Computed values

lithium oxide [Fm-3m], (110) biaxial strain, ε = +1.6%; r2SCAN+D3(BJ)-ATM; static dielectric constant 7.1; vs lab value: unstrained Li2O (Fm-3m): static permittivity 8.1 (single crystal, 298 K)